{"formula": "Si: the Si(001) surface with 3 O and 1 H added, structure abe09b", "xc": "PBEsol", "E_rel (start = 0) [eV]": -0.33}
{"formula": "Pt3 Sr1", "sg": "R-3m", "xc": "r²SCAN", "magnetic moment [μB/atom]": 0.00}
{"formula": "Ca1 I6 Pb2", "sg": "R-3m", "xc": "rev-vdW-DF2", "E_form [eV per atom]": -0.98}
{"formula": "F16 Mg1 Ni1 Sb2", "sg": "P-1", "xc": "r2SCAN+rVV10", "volume per atom [Å³ per atom]": 13.1}